{"compound": "zinc-blende Si0.5Ge0.5", "system": "silicon-site rhodium, ordered compound, not a random alloy, M_tot(q = +1) = 0 μB, M_tot(q = 0) = 1 μB", "method": "DFT-r2SCAN", "remark": "the same atoms are lower as another defect; the carrier changes its orbital on the way; from an extrapolated curve; such barriers missed their lab check, and real ones can be far lower", "classical electron trapping barrier from configuration-coordinate potential energy curves, defect charge +1 before capture [eV]": 0.23, "hole capture barrier Eb (classical, CCD, initial charge state q = 0) [eV]": 0.13}
{"compound": "m-hafnia", "system": "hafnium-site osmium, spin-polarized, total moment 3 μB at charge state +1 and 2 μB at charge state 0", "method": "DD-r²SCAN", "remark": "from an extrapolated curve; such barriers missed their lab check, and real ones can be far lower", "classical electron trapping barrier from configuration-coordinate potential energy curves, defect charge +1 before capture [eV]": 2.14}
{"compound": "InGaZnO4", "space_group": "P2/m", "system": "S on O's site, with its cations ordered, on the O site with 1 Ga + 3 In neighbours at a mean 2.15 Å, net spin 1 μB at charge +1 and 0 μB at charge 0, in a metastable form at charge +1", "method": "DFT-r2SCAN", "remark": "one charge is never the lowest (negative U); one charge would lose its carrier to a band; such barriers missed their lab check, and real ones can be far lower", "classical electron trapping barrier from configuration-coordinate potential energy curves, defect charge +1 before capture [eV]": 0.82, "hole capture barrier Eb (classical, CCD, initial charge state q = 0) [eV]": 0.15}
{"compound": "α-quartz silica", "system": "oxygen self-interstitial, spin-polarized, total moment 0 μB at charge state 0 and 1 μB at charge state -1", "method": "HISS", "remark": "a lower electronic state was found; one vibration describes it poorly; such barriers missed their lab check, and real ones can be far lower", "hole capture barrier Eb (classical, CCD, initial charge state q = -1) [eV]": 0.13}
{"compound": "ordered Hf0.5Zr0.5O2", "space_group": "Pc", "system": "hafnium-site platinum, μ_tot(q = -1) = 1 μB, μ_tot(q = -2) = 0 μB, q = -2 in a metastable atomic configuration", "method": "DD-r²SCAN", "remark": "one vibration describes it poorly; such barriers missed their lab check, and real ones can be far lower", "classical electron trapping barrier from configuration-coordinate potential energy curves, defect charge -1 before capture [eV]": 0.44, "activation barrier for capture of an electron at charge -1, Marcus model [eV]": 0.32}
{"compound": "wurtzite gallium nitride", "system": "hydrogen in an interstitial position adjacent to gallium-site lithium, spin-polarized, total moment 2 μB at charge state +1 and 1 μB at charge state 0", "method": "DD-r²SCAN", "remark": "the carrier changes its orbital on the way; from an extrapolated curve; such barriers missed their lab check, and real ones can be far lower", "hole capture barrier Eb (classical, CCD, initial charge state q = 0) [eV]": 0.03, "Marcus-theory energy barrier to hole capture, initial charge 0 [eV]": 0.04}
{"compound": "baddeleyite (zirconium dioxide)", "system": "missing zirconium atom, μ_tot(q = -2) = 0 μB, μ_tot(q = -3) = 1 μB, q = -2 in a metastable atomic configuration", "method": "DFT-HSE06", "remark": "one charge is never the lowest (negative U); one vibration describes it poorly; the host also self-traps holes; such barriers missed their lab check, and real ones can be far lower", "hole capture barrier Eb (classical, CCD, initial charge state q = -3) [eV]": 0.14}
{"compound": "beta-Ga2O3", "space_group": "C2/m", "system": "vacancy of Ga, on the Ga site with 4 O neighbours at a mean 1.84 Å, net spin 2 μB at charge +1 and 1 μB at charge 0", "method": "DD-r²SCAN", "remark": "the same atoms are lower as another defect; one charge is never the lowest (negative U); from an extrapolated curve; such barriers missed their lab check, and real ones can be far lower", "classical electron trapping barrier from configuration-coordinate potential energy curves, defect charge +1 before capture [eV]": 0.54}
{"compound": "diamond cubic silicon", "space_group": "Fd-3m", "system": "substitutional zinc, spin-polarized, total moment 2 μB at charge state 0 and 1 μB at charge state -1", "method": "DD-r²SCAN", "remark": "the spin is unsure; the carrier changes its orbital on the way; from an extrapolated curve; such barriers missed their lab check, and real ones can be far lower", "classical electron trapping barrier from configuration-coordinate potential energy curves, defect charge 0 before capture [eV]": 1.10, "activation barrier for capture of an electron at charge 0, Marcus model [eV]": 1.46, "hole capture barrier Eb (classical, CCD, initial charge state q = -1) [eV]": 0.24, "Marcus-theory energy barrier to hole capture, initial charge -1 [eV]": 0.10}
{"compound": "alpha-aluminum oxide", "system": "carbon in an interstitial position, spin-polarized, total moment 1 μB at charge state -1 and 0 μB at charge state -2", "method": "HISS", "remark": "such barriers missed their lab check, and real ones can be far lower", "classical electron trapping barrier from configuration-coordinate potential energy curves, defect charge -1 before capture [eV]": 0.20, "activation barrier for capture of an electron at charge -1, Marcus model [eV]": 0.21, "Marcus-theory energy barrier to hole capture, initial charge -2 [eV]": 2.10}
{"compound": "beta-silicon nitride", "space_group": "P63/m", "system": "nitrogen-site selenium, N site in a shell of 3 Si, mean radius 1.73 Å, charge states +2 and +1 with net moments of 1 μB and 0 μB respectively, the +1 state being metastable", "method": "DFT-HSE06", "remark": "such barriers missed their lab check, and real ones can be far lower", "hole capture barrier Eb (classical, CCD, initial charge state q = +1) [eV]": 0.05, "Marcus-theory energy barrier to hole capture, initial charge +1 [eV]": 0.06}
{"compound": "A-type lanthana", "system": "lanthanum-site aluminum, spin-polarized, total moment 1 μB at charge state +1 and 0 μB at charge state 0", "method": "DFT-HSE06", "remark": "the host also self-traps holes; from an extrapolated curve; such barriers missed their lab check, and real ones can be far lower", "hole capture barrier Eb (classical, CCD, initial charge state q = 0) [eV]": 0.03, "Marcus-theory energy barrier to hole capture, initial charge 0 [eV]": 0.03}